First-principles data

With r²SCAN, we obtain for Ag7Cu (I4/mmm) a near-Fermi-level density of states (DOS, window half-width ≈ 0.4 eV) of 0.266 states/eV per atom.
With GGA-PBEsol, we obtain for neutral antisite titanium on the gallium sublattice (site 3 of 4) in tetragonal Sc-Ti-Ga compound Sc2TiGa9 (P4/mmm) (simulation box of 24 atoms) a near-Fermi-level density of states (DOS, window half-width ≈ 0.4 eV) of 0.500 states/eV per atom.
With LDA, we obtain for a neutral aluminum vacancy (next to 10 Al and 1 Mn) in orthorhombic Mn-Co-Al compound MnCoAl12 (Amm2) (simulation box of 42 atoms) a near-Fermi-level density of states (DOS, window half-width ≈ 0.4 eV) of 0.329 states/eV per atom.
With HSE12s, we obtain for a substitutional gallium impurity at the aluminum site (site 3 of 4) in tetragonal Ru-Cu-Al compound Ru4Cu3Al7 (P4/mmm) (14.3% Ga-doped) a near-Fermi-level density of states (DOS, window half-width ≈ 0.4 eV) of 0.227 states/eV per atom.
With GGA-PBEsol, we obtain for a substitutional magnesium impurity at the gallium site in chromium gallium carbide MAX phase (site fraction 1/8) a near-Fermi-level density of states (DOS, window half-width ≈ 0.4 eV) of 0.859 states/eV per atom.
With HSE06, we obtain for orthorhombic Sb4SeTe5 (Imm2) a near-Fermi-level density of states (DOS, window half-width ≈ 0.4 eV) of 0.521 states/eV per atom.
Calculations on triclinic iridium bismuth oxide IrBiO4 (P-1) with r²SCAN+SOC yield a near-Fermi-level density of states (DOS, window half-width ≈ 0.4 eV) of 0.499 states/eV per atom.
With TM, we obtain for triclinic barium lanthanum oxide Ba3LaO4 (P-1) a near-Fermi-level density of states (DOS, window half-width ≈ 0.4 eV) of 0.239 states/eV per atom.